Calculated properties

When Ti12AgC8O8 (space group R-3m) is calculated with r2SCAN, the formation energy is -1.8 eV per atom.
When Pd4Au3In (space group P4/mmm) is calculated with r2SCAN, the shear modulus is 38 GPa and the Young's modulus of elasticity is 106 GPa.
We ran r2SCAN on CoIrAl2 (space group Fm-3m) and found that its charge-current spin polarization P_j (majority spin positive) is 0.00 %, its lowest Drude plasma frequency in any crystal direction is 4.42 eV, its plasma frequency maximized over polarization directions is 4.42 eV, its ρ × λ is 17.2 10⁻¹⁶ Ω m², its ρλ along the best axis is 17.2 10⁻¹⁶ Ω m² and its resistivity times electron mean free path along the axis where the product is largest is 17.2 10⁻¹⁶ Ω m².
When Ba8Zr3Sb4O24 (space group Cmmm) is calculated with HSE06, the theoretical bandgap energy is 4.8 eV.
We ran r2SCAN on HoCoSi (space group Pnma) and found that its bulk modulus B_0 is 102 GPa.
We ran r2SCAN on the (110) surface of Re5Ge3 (space group I4/mcm) (remark: perhaps lowered by a distortion) and found that its specific surface energy is 1.0 J/m^2.
We ran r2SCAN on KPt4CdB2 (space group I-42m) and found that its formation energy is -0.4 eV per atom.
We ran r2SCAN+rVV10 on Sr3BiAs3 (space group P213) and found that its net magnetic moment μ is 0.0 μ_B/atom.
We ran r2SCAN on HoNi6Pt24Pb (space group P4/mmm) (remark: 4f moments left out) and found that its highest magnetic moment on any atom is 1.22 μB, its saturation magnetic polarisation J_s is 0.00 T, its magnitude of the spin polarisation P at the Fermi energy is 0.00 % and its E(lowest non-FM order) − E(FM) is -38 meV per magnetic atom.
When Sc4BiSb3 (space group Pm-3m) is calculated with r2SCAN, the volumetric mass density is 6.05 g/cc, the decomposition energy (negative if stable) is 8 meV atom⁻¹, the cohesive energy is 4.30 eV per atom and the DOS at E_F is 0.15 per eV per atom.
We ran r2SCAN on Ni3Ge2 (space group Pnma) and found that its formation energy is -0.3 eV per atom.
When Ca2LaGa3HfSi2O14 (space group C2) is calculated with HSE06, the formation energy is -2.9 eV per atom.
When SrBi2O2F4 (space group I4/mmm) is calculated with r2SCAN+rVV10, the shear modulus is 41 GPa and the Young's modulus of elasticity is 111 GPa.
When Pr8CoV3O16(AsO4)4 (space group I-42m) (start: r²SCAN) is calculated with GW (G0W0 from r2SCAN) (remark: 4f levels left out), the theoretical bandgap energy is 2.8 eV.
We ran G0W0 from r2SCAN on Zn2VReO8 (space group C2) and found that its smallest direct quasiparticle gap from G0W0 on top of r2SCAN is 5.32 eV and its G₀W₀/r²SCAN gap difference E_g(direct) − E_g(fundamental) is 0.09 eV.
We ran r2SCAN on Zr24GeO47 (space group P1) and found that its shear modulus is 87 GPa and its Young's modulus of elasticity is 226 GPa.